{"compound": "cubic PtCdPb", "space_group": "F-43m, #216", "method": "isotropic Eliashberg theory in r2SCAN", "superconducting temperature by isotropic Eliashberg theory in r2SCAN [K]": 0.0}
{"compound": "orthorhombic Nd3GaO6", "space_group": "Cmc2_1, #36", "method": "HSE06 hybrid DFT", "remark": "4f levels left out", "computed least direct gap [eV]": 5.45}
{"compound": "cubic V2TcOs", "space_group": "Fm-3m, #225", "method": "r2SCAN meta-GGA", "largest atomic moment [μB]": 0.44, "magnetisation [T]": 0.13, "size of the spin polarisation at Fermi level [%]": 59, "lead of parallel spins over the best other order [meV per magnetic atom]": 5}
{"compound": "PbBeGeO4", "space_group": "I-4", "method": "HSE06 hybrid DFT", "formation energy [eV/atom]": -1.86}
{"compound": "monoclinic LiCaFeAs2", "space_group": "P2_1/c, #14", "method": "DFT (PBEsol)", "magnetic moment [μB/atom]": 0.00}
{"compound": "orthorhombic AgGeTeI", "space_group": "Pmn2_1, #31", "method": "r2SCAN+D4", "magnetic moment [μB/atom]": 0.00}
{"compound": "monoclinic NbS2Br2", "space_group": "C2/m, #12", "method": "r2SCAN+rVV10", "computed excess of a free layer's least direct gap over its band gap [eV]": 0.02, "depth of a free layer's highest filled level below the vacuum's [eV]": 5.89, "step in the vacuum level across a free layer [eV]": 0.00, "computed excess of a free layer's band gap over the crystal's [eV]": 0.26, "net moment of a free layer [μB per nm²]": 0}
{"compound": "trigonal Lu3ScS2Br4", "space_group": "P3m1, #156", "method": "r2SCAN+rVV10", "share of sunlight that a flat surface absorbs [%]": 50, "plasmonic quality −ε1/ε2 at 633 nm": 0.00, "reflectance at 633 nm [%]": 47}
{"compound": "orthorhombic KLi5Se3", "space_group": "Imm2, #44", "method": "HSE06 hybrid DFT", "computed least direct gap [eV]": 3.09}
{"compound": "trigonal Ca2(CN2)F2", "space_group": "P-3m1, #164", "method": "HSE06, of the electrons alone, at long wavelengths", "birefringence": 0.190, "refractive index": 1.593}
{"compound": "CsCl-type LiAg", "space_group": "Pm-3m", "method": "phonons alone in PBEsol, at 300 K", "mean free path of electrons at 300 K [nm]": 14.5}
{"compound": "monoclinic CsLiCl2", "space_group": "C2/c, #15", "method": "DFT (PBEsol)", "magnetic moment [μB/atom]": 0.00}
{"compound": "CsPbF3", "space_group": "R3c", "method": "r2SCAN meta-GGA", "computed band gap [eV]": 4.07}
{"compound": "monoclinic NaLiZnCl4", "space_group": "Pc, #7", "method": "r2SCAN+rVV10", "remark": "without LO-TO splitting", "highest zone-center phonon [cm-1]": 393}
{"compound": "B1 CsCl", "method": "rev-vdW-DF2", "magnetic moment [μB/atom]": 0.00}
{"compound": "tetragonal YbCu2Ge2", "space_group": "I4/mmm, #139", "method": "r2SCAN meta-GGA", "phonon-limited resistivity at 300 K along the best direction in r2SCAN [μΩ cm]": 7.85, "ratio of the highest to the lowest resistivity by direction in r2SCAN": 1.47, "phonon-limited resistivity at 77 K by Ziman's formula in r2SCAN [μΩ cm]": 1.78, "rise of the phonon-limited resistivity with temperature at 300 K in r2SCAN [% per K]": 0.356, "Drude lifetime of the electrons at 300 K [fs]": 20.3, "plasma energy in r2SCAN [eV]": 4.91}
{"compound": "perovskite KZnF3", "space_group": "Pm-3m, #221", "method": "HSE06+D3", "computed least direct gap [eV]": 8.11, "density [g/cm³]": 4.06, "energy above competing phases [meV/atom]": -22, "lab value": "density = 4.02 g/cm³ (perovskite)"}
{"compound": "cubic CaPrCu2", "space_group": "Fm-3m, #225", "method": "a learned potential, harmonic, on a structure that the potential relaxed and DFT didn't", "lowest optical phonon at Γ (negative if imaginary) by a learned potential [cm⁻¹]": 74, "highest phonon at Γ without the LO shift by a learned potential [cm⁻¹]": 193, "lowest phonon among the waves that double the cell (negative if imaginary) by a learned potential [cm⁻¹]": 51, "most imaginary phonon (negative, or 0 if there is none) by a learned potential [cm⁻¹]": 0, "top of the phonon spectrum by a learned potential [cm⁻¹]": 193, "mean phonon frequency by a learned potential [cm⁻¹]": 111}
{"compound": "orthorhombic TeO2", "space_group": "P2_12_12_1, #19", "method": "r2SCAN+rVV10", "lowest optical vibration [cm⁻¹]": 56, "highest vibration at Γ, with the longitudinal shift [cm⁻¹]": 818, "total width of the hyperbolic ranges [cm⁻¹]": 430}
{"compound": "hexagonal KHgP", "space_group": "P6_3/mmc, #194", "method": "a learned potential, Reuss's bound at 300 K, on a structure that the potential relaxed and DFT didn't", "Reuss bulk modulus at 300 K by a learned potential [GPa]": 28.4}
{"compound": "monoclinic WMo2Te2O15", "space_group": "Cc, #9", "system": "treated as non-magnetic", "method": "r2SCAN meta-GGA", "volume [Å³/atom]": 12.3}
{"compound": "hexagonal Ti5Si3O", "space_group": "P6_3/mcm, #193", "method": "r2SCAN meta-GGA", "formation energy [eV/atom]": -1.31}
{"compound": "Ba2BiBrCl6", "space_group": "Imm2", "method": "r2SCAN+rVV10", "magnetic moment [μB/atom]": 0.00}
{"compound": "monoclinic Na2Li4Br3Cl3", "space_group": "Cm, #8", "method": "r2SCAN meta-GGA", "energy above competing phases [meV/atom]": 39}
{"compound": "triclinic Hg6Sb2OF12", "space_group": "P1, #1", "method": "r2SCAN meta-GGA", "volume [Å³/atom]": 18.9}
{"compound": "tetragonal NaCdP", "space_group": "P4/nmm, #129", "method": "HSE06 hybrid DFT", "formation energy [eV/atom]": -0.36}
{"compound": "orthorhombic Ac2SiO4Se", "space_group": "Pbcm, #57", "method": "HSE06 hybrid DFT", "formation energy [eV/atom]": -3.21}
{"compound": "tetragonal Li2TlCu2Te3", "space_group": "P-4m2, #115", "method": "r2SCAN meta-GGA", "computed band gap [eV]": 0.00}
{"compound": "rhombohedral CdZr(BO3)2", "space_group": "R-3, #148", "method": "r2SCAN, averaged at 300 K", "mean hole mass [mₑ]": 1.32}
{"compound": "hexagonal TlScSe2", "space_group": "P6_3/mmc, #194", "method": "r2SCAN+rVV10", "formation energy [eV/atom]": -1.43}
{"compound": "tetragonal Li4TcO5", "space_group": "I4/m, #87", "method": "HSE06 hybrid DFT", "volume [Å³/atom]": 8.6}
{"compound": "Zn2SbP2I", "space_group": "C2/c", "method": "r2SCAN+rVV10", "formation energy [eV/atom]": -0.29}